compound  case  theory  remark  result
amorphous Si$_{3}$N$_{4}$ with F and NH surface densities of 4.3 and 4.3 nm⁻², respectively  etch step (*N)SiF3 + HF(g) + HF(g) → *NH + HF(g) + SiF4(g) (HF breaking the last Si-N back bond, with a second HF as the proton's relay; once the site has reacted with 2 HF), Si center with bond distances of 1.57, 1.57 and 1.58 Å to F and 1.68 Å to N before reaction, 1.68 Å bond cleaved, 1.16 nm² simulation cell  rev-vdW-DF2//r²SCAN+rVV10  not checked against measurements; a lower adsorbed state, with the proton already passed, may exist; one patch of a glass that a learned potential made; one site of one small amorphous model; the reference surface relaxed to a lower form; the surface is metastable, as it has a lower form  co-adsorption energy of both molecules before reaction (negative if bound) -0.95 eV
hydroxylated anatase TiO$_{2}$(001) bearing 4.7 terminal OH groups per nm²  etch step *Ti + *OH + HF(g) + HF(g) → *Ti-F + HF(g) + H2O(g) (HF turning OH into H2O, with a second HF as the proton's relay), surface unit cell of 1.28 nm²  HSE06-D3(BJ)//r²SCAN+rVV10  not checked against measurements  co-adsorption energy of both molecules before reaction (negative if bound) -1.21 eV; reaction energy (from the separated reactants to the separated products, at the best site found) -0.42 eV
Ge(110), with one H on each top Ge atom  etch step (*Ge)(*GeH)2GeH + H2O(g) + H2O(g) → (*Ge)(*GeH)GeH(OH) + *GeH2 + H2O(g) (H2O breaking the Ge-Ge chain bond, with a second H2O as the proton's relay), 1.36 nm² cell  HSE06-D3(BJ)//r²SCAN+rVV10 with a ωB97M-V cluster correction  not checked against measurements  co-adsorption energy of both molecules before reaction (negative if bound) -0.49 eV; reaction energy (from the separated reactants to the separated products) 0.97 eV; reaction energy (from the separated reactants to the adsorbed products, before desorption) 0.64 eV; desorption energy of the gaseous product 0.33 eV
α-cristobalite SiO$_{2}$(101) with 4.9 single Si-OH groups per nm²  reaction O-MoCl4* + H2O + H2O → O-MoCl3(OH)* + HCl + H2O (co-reactant's ligand exchange; following O-H* + MoCl5 → O-MoCl4* + HCl; the grafted Mo is bonded to one O of the surface), surface cell area 1.63 nm²  HSE06-D3(BJ)//r²SCAN+rVV10  not checked against measurements  co-adsorption energy of both molecules before reaction (negative if bound) -1.34 eV; reaction energy (from the separated reactants to the separated products) 0.15 eV; reaction energy (from the separated reactants to the adsorbed products, before desorption) -0.65 eV; desorption energy of both gaseous products 0.80 eV
Si$_{0.5}$Ge$_{0.5}$(100)(2×1) with two H per dimer (one on each atom)  etch step (*Ge)2(*GeH)Si(OH) + H2O(g) + H2O(g) → (*Ge)(*GeH)Si(OH)2 + *GeH + H2O(g) (H2O breaking the Si-Ge back bond, with a second H2O as the proton's relay), reacting Si: initial d(Si-O) = 1.66 Å, d(Si-Ge) = 2.39, 2.39, 2.46 Å, 2.39 Å bond broken, 1.22 nm² supercell  HSE06-D3(BJ)//r²SCAN+rVV10  not checked against measurements; one random arrangement of the alloy  co-adsorption energy of both molecules before reaction (negative if bound) -0.92 eV; reaction energy (from the separated reactants to the separated products) -0.20 eV; reaction energy (from the separated reactants to the separated products, at the best site found) -0.25 eV; reaction energy (from the separated reactants to the adsorbed products, before desorption) -0.58 eV; desorption energy of the gaseous product 0.38 eV
GaN(0001), with three Cl for every four top Ga atoms  etch step *GaCl + *N + HF(g) + HF(g) → *GaCl-F + *N-H + HF(g) (HF splitting its H-F bond over GaCl and N, with a second HF as the proton's relay), at a site where one N atom starts bonded to Ga at 1.93, Ga at 1.94, Ga at 1.95, Ga at 1.98 Å, 1.05 nm² cell  rev-vdW-DF2//r²SCAN+rVV10  not checked against measurements; other bonds change too; the polar slab has an unscreened field  co-adsorption energy of both molecules before reaction (negative if bound) -0.72 eV; reaction energy (from the separated reactants to the separated products, at the best site found) 0.63 eV
Si(111), with one H on each top Si atom  etch step (*Si)3SiF + HF(g) + NH3(g) → (*Si)2SiF2 + *SiH + NH3(g) (HF breaking the Si-Si back bond, with NH3 as the proton's relay), 1.15 nm² cell  RPBE//r²SCAN+rVV10  not checked against measurements  co-adsorption energy of both molecules before reaction (negative if bound) -0.50 eV; reaction energy (from the separated reactants to the separated products) -0.04 eV; reaction energy (from the separated reactants to the adsorbed products, before desorption) 0.26 eV; desorption energy of the gaseous product -0.30 eV
hydroxylated monoclinic HfO2(-111), with 2.3 terminal OH, 2.3 bridging OH and 2.3 H2O per nm²  etch step *Hf + *OH + HF(g) + H2O(g) → *Hf-F + H2O(g) + H2O(g) (HF turning OH into H2O, with H2O as the proton's relay), 1.31 nm² cell  RPBE//r²SCAN+rVV10  not checked against measurements  co-adsorption energy of both molecules before reaction (negative if bound) -0.71 eV; reaction energy (from the separated reactants to the separated products) -0.51 eV; reaction energy (from the separated reactants to the separated products, at the best site found) -0.57 eV; reaction energy (from the separated reactants to the adsorbed products, before desorption) -1.24 eV
amorphous Si$_{2}$N$_{2}$O terminated with 1.7 NH$_{2}$, 3.4 OH and 3.4 NH groups per nm²  etch step (*NH)2(*O)Si(OH) + HF(g) + H2O(g) → (*NH)(*O)SiF(OH) + *NH2 + H2O(g) (HF breaking the Si-N back bond, with H2O as the proton's relay), Si site, starting coordination 2 O (1.62, 1.66 Å) + 2 N (1.70, 1.73 Å), rupture of the 1.73 Å bond, lateral cell area 1.18 nm²  rev-vdW-DF2//r²SCAN+rVV10  not checked against measurements; one patch of a glass that a learned potential made; one site of one small amorphous model; the surface is metastable, as it has a lower form  co-adsorption energy of both molecules before reaction (negative if bound) -1.36 eV; reaction energy (from the separated reactants to the separated products, at the best site found) -1.09 eV
hydroxylated tetragonal SrTiO3(001), SrO-ended, with 3.3 OH that bridge two Sr and 3.3 lattice OH per nm²  etch step *Sr + *OH + HF(g) + H2O(g) → *Sr-F + H2O(g) + H2O(g) (HF turning OH into H2O, with H2O as the proton's relay, with its F going to Sr), surface unit cell of 1.21 nm²  RPBE//r²SCAN+rVV10  not checked against measurements; the surface is metastable, as it has a lower form  co-adsorption energy of both molecules before reaction (negative if bound) -0.85 eV; reaction energy (from the separated reactants to the separated products) -0.82 eV; reaction energy (from the separated reactants to the adsorbed products, before desorption) -1.47 eV; desorption energy of both gaseous products 0.64 eV
AlN(0001), with OH on three in four of the top Al atoms and H2O on the rest  etch step *Al + *OH + HF(g) + HF(g) → *Al-F + HF(g) + H2O(g) (HF turning OH into H2O, with a second HF as the proton's relay), 1.00 nm² cell  RPBE//r²SCAN+rVV10  not checked against measurements; other bonds change too; the polar slab has an unscreened field; the surface is metastable, as it has a lower form  co-adsorption energy of both molecules before reaction (negative if bound) -0.84 eV; reaction energy (from the separated reactants to the separated products) -0.53 eV; reaction energy (from the separated reactants to the adsorbed products, before desorption) -0.49 eV; desorption energy of both gaseous products -0.04 eV